Computed values

* orthorhombic platinum monosilicide (space group Pnma, no. 62), (100) surface, film thickness 5.6 Å: GGA-PBE electronic density of states near the Fermi level (within about 0.2 eV) 0.551 states/eV per atom
* hexagonal niobium diboride, (10-11) surface, film thickness 12.5 Å: GGA-PBEsol electronic density of states near the Fermi level (within about 0.2 eV) 0.264 states/eV per atom
* C1 Ge3 (space group P3m1, no. 156): GGA-PBE electronic density of states near the Fermi level (within about 0.2 eV) 0.178 states/eV per atom, average vF 4.304 10⁵ m/s
* orthorhombic palladium monogermanide: r²SCAN electronic density of states near the Fermi level (within about 0.2 eV) 0.273 states/eV per atom
* Cu2Al3 (space group P-3m1): LDA (remark: doubtful: the k-mesh, or the interpolation on it, may be too coarse) electronic density of states near the Fermi level (within about 0.2 eV) 0.237 states/eV per atom
* Mo1 W2 (space group Cmmm, no. 65): GGA-PBE electronic density of states near the Fermi level (within about 0.2 eV) 0.524 states/eV per atom
* FeSi-type chromium monosilicide, (001) surface, film thickness 9.1 Å: GGA-PBEsol (remark: doubtful) electronic density of states near the Fermi level (within about 0.2 eV) 1.012 states/eV per atom
* C2 Ga1 V1 (space group P3m1, no. 156), (11-20) surface, film thickness 6.7 Å: GGA-PBEsol electronic density of states near the Fermi level (within about 0.2 eV) 0.485 states/eV per atom